Q: What does DFT-PBEsol give for the Ta₂Ru₃(1 1 0) surface [I4/mmm, no. 139] (8.9 Å thick film)?
A: The surface energy per unit area is 2.61 J/m2.

Task: estimate the r2SCAN+SOC result for Pt₂CuIn [I4/mmm, no. 139].
Answer: calculated electronic band gap 0.00 eV

Task: estimate the r2SCAN+rVV10 result for the Ti₅CN₄(1 1 0) surface [I4/mmm, no. 139] (8.4 Å thick film).
Answer: calculated electronic band gap 0.00 eV

Q: What does r2SCAN+rVV10 give for iridium-site platinum (14-fold site) in Zr₃Ir₄ [R-3, no. 148] (1 out of 16)?
A: The N(E) within ~0.4 eV of E_F is 0.552 states/eV per atom.